DFT results

formula; symmetry; case; functional; remark; result
aluminum nitride; #186; cleavage along the (0001) plane, w-structure, fracture between planes separated by 1.90 Å, exposing Al on one side and N on the opposite side; r2SCAN; may depend on the slab's thickness; largest atomic magnetic moment (rigidly separated, far apart) 0.43 μB
the reaction SiCl* + H* → HCl* + Si* on Si-terminated tetragonal WSi2(112) precovered with 14.5 O per nm²; -; 1.24 nm² cell; optB88-vdW//rev-vdW-DF2; "the same calculation in rev-vdW-DF2 missed its lab check on clean surfaces' barriers; the layer has a lower arrangement that the search missed; the barrier may be too high, as the path starts above the reactants' lowest state; the surface itself rearranges; the layer rearranges into a higher form than its reference, and a lower one may exist; may include a further rebuilding of the surface; the clean surface was searched harder than the layer"; energy of the transition state less that on the clean surface, both relative to the gas 1.74 eV